Calculated properties

crystal	case	theory	remark	quadrupole coupling C_Q of ¹⁷O [MHz]	field-gradient asymmetry η
InGaZnO₄ in a low-density amorphous state at 5.53 g/cm³	O atom (bonded to 3 Ga; 3.52 Å from the defect) at interstitial H (charge -1; as a hydroxyl; nearest metals Ga at 2.4 Å, Ga at 2.5 Å, Zn at 2.5 Å, Zn at 2.7 Å and In at 2.9 Å)	r²SCAN	such values missed their lab check; a learned potential made the glass; metals trap two of the electrons, and in HSE06 such forms are almost never as stable as charge +1; includes a lasting rearrangement of the glass	5.69	0.56